DFT results

DFT (PBE) predicts that a neutral I interstitial in Rb2PtI6 (space group Fm-3m) (36-atom cell) (remark: doubtful: the moment doesn't fit the electron count, so bands are partly filled on this k-mesh) has a net spin moment of the cell of 1.458 μB and a largest spin moment on one atom of 0.492 μB.

PET-OMat-S (machine-learned potential) predicts that RuCoAl (space group Cmcm) has a shear modulus (Hill average) of 60.38 GPa and a Young's modulus (Hill average) of 163.1 GPa.